First-principles data

Formula & Case & Method & Remark & Result \\
\hline
glassy InGaZnO$_4$ & O atom (bonded to 2 In and 1 Ga; 2.93 Å from the defect) at an O vacancy (charge 0; the missing O was bonded to 1 In and 3 Ga; nearest metals Ga at 1.8 Å, Ga at 2.3 Å, Ga at 2.3 Å, In at 2.4 Å and Ga at 3.6 Å) & r2SCAN meta-GGA & such values missed their lab check; a learned potential made the glass; it may ionize in a larger cell & nuclear quadrupole coupling constant C_Q of ¹⁷O 5.82 MHz; asymmetry η$_Q$ of the quadrupole coupling tensor 0.28 \\
non-crystalline In–Ga–Zn oxide with [In]:[Ga]:[Zn] = 1:3:2 & O atom (bonded to 2 Ga and 2 Zn; 2.85 Å from the defect) at an O vacancy holding one H (charge +1; as H on metal; the missing O was bonded to 1 Ga and 3 Zn; nearest metals Ga at 1.7 Å, Zn at 2.1 Å, Zn at 2.1 Å, Zn at 2.3 Å and Ga at 3.0 Å) & LAK on r2SCAN geometries & such values missed their lab check; a learned potential made the glass; the sign means little, as η is near 1 & nuclear quadrupole coupling constant C_Q of ¹⁷O 2.47 MHz \\